| compound | symmetry | case | functional | remark | result |
|---|---|---|---|---|---|
| UAsS | I4/mmm, No. 139 | (100) surface, slab thickness = 3.8 Å | LDA | - | mean density of states in a window of roughly ±0.2 eV centred on E_F 2.333 states/eV per atom; spin polarisation near the Fermi level 91.20 %; largest local spin magnetic moment μ_spin 1.664 Bohr magnetons |
| Pd | Fm-3m | (111) surface, 13.4 Å film | LDA | - | mean density of states in a window of roughly ±0.2 eV centred on E_F 2.379 states/eV per atom |
| NbRu5Al4 | P4/mmm | (110) surface, 8.6 Å film | HSEsol+SOC | - | mean density of states in a window of roughly ±0.2 eV centred on E_F 0.458 states/eV per atom |
| Ti3W2Zn | P4/mmm, No. 123 | (110) surface, slab thickness = 4.5 Å | PBEsol | - | mean density of states in a window of roughly ±0.2 eV centred on E_F 1.417 states/eV per atom |
| AgIn5 | P4/mmm | (110) surface, 9.2 Å film | rMS-RPBEl | doubtful | mean density of states in a window of roughly ±0.2 eV centred on E_F 0.418 states/eV per atom |
| CoCu3Sn6 | P21/c | (001) surface, 4.6 Å film | r²SCAN | - | mean density of states in a window of roughly ±0.2 eV centred on E_F 0.588 states/eV per atom |
| Sc3Sb2S | P-3m1, No. 164 | (11-20) surface, slab thickness = 5.9 Å | HISS | - | mean density of states in a window of roughly ±0.2 eV centred on E_F 0.290 states/eV per atom |
| ScZrTe | P4/nmm, No. 129 | - | PBEsol | - | mean density of states in a window of roughly ±0.2 eV centred on E_F 0.694 states/eV per atom |
| HfIrSn | F-43m, No. 216 | - | r²SCAN+SOC | - | mean density of states in a window of roughly ±0.2 eV centred on E_F 1.168 states/eV per atom; average v_F 2.655 10⁵ m/s |
| IrPt8 | I4/mmm, No. 139 | (100) surface, slab thickness = 8.3 Å | optB88-vdW | - | mean density of states in a window of roughly ±0.2 eV centred on E_F 2.091 states/eV per atom |
| Ta2MoN3 | P-62m, No. 189 | (10-10) surface, slab thickness = 13.4 Å | r²SCAN+SOC | - | mean density of states in a window of roughly ±0.2 eV centred on E_F 0.469 states/eV per atom |
| MnPd10 | C2/m, No. 12 | (001) surface, slab thickness = 17.7 Å | PBEsol | - | mean density of states in a window of roughly ±0.2 eV centred on E_F 1.628 states/eV per atom; spin polarisation near the Fermi level 8.96 %; largest local spin magnetic moment μ_spin 3.879 Bohr magnetons |
| NbSnS4 | C2/m, No. 12 | two-dimensional crystal, layer count 2 | r²SCAN+D3(BJ) | - | mean density of states in a window of roughly ±0.2 eV centred on E_F 0.441 states/eV per atom |
| V5RhPt4 | P4/mmm, No. 123 | - | HSE06 | - | mean density of states in a window of roughly ±0.2 eV centred on E_F 0.560 states/eV per atom |
| Pd3CuZn | Cmcm, No. 63 | (110) surface, slab thickness = 7.9 Å | GAM | doubtful | mean density of states in a window of roughly ±0.2 eV centred on E_F 0.342 states/eV per atom |
| VIr5 | Cmmm | (100) surface, 3.8 Å film | HSE12+SOC | - | mean density of states in a window of roughly ±0.2 eV centred on E_F 0.864 states/eV per atom |
| Ca6NiAs2 | P-62m | (10-10) surface, 6.8 Å film | HSE06 | - | mean density of states in a window of roughly ±0.2 eV centred on E_F 0.489 states/eV per atom |
| VMo2C2 | R-3m, No. 166 | (11-20) surface, slab thickness = 5.9 Å | PBEsol | - | mean density of states in a window of roughly ±0.2 eV centred on E_F 0.886 states/eV per atom |
| YTi2Rh3 | P4/mmm, No. 123 | (101) surface, slab thickness = 8.8 Å | HSE06 | - | mean density of states in a window of roughly ±0.2 eV centred on E_F 0.443 states/eV per atom |
| SnTe3 | P4/mmm | (110) surface, 18.9 Å film | MS-PBEl | - | mean density of states in a window of roughly ±0.2 eV centred on E_F 0.414 states/eV per atom |
| VPd2 | Immm | (100) surface, 9.4 Å film | HSE06 | - | mean density of states in a window of roughly ±0.2 eV centred on E_F 0.699 states/eV per atom |
| Ni5AsTe2 | I4/mmm, No. 139 | two-dimensional crystal, layer count 3 | r²SCAN+D3(BJ) | - | mean density of states in a window of roughly ±0.2 eV centred on E_F 0.687 states/eV per atom |
| LaCoAl | P21/c, No. 14 | (001) surface, slab thickness = 10.1 Å | HSE06 | - | mean density of states in a window of roughly ±0.2 eV centred on E_F 0.435 states/eV per atom |
| Sr4Ag | Fdd2, No. 43 | (010) surface, slab thickness = 7.5 Å | r²SCAN | - | mean density of states in a window of roughly ±0.2 eV centred on E_F 0.891 states/eV per atom |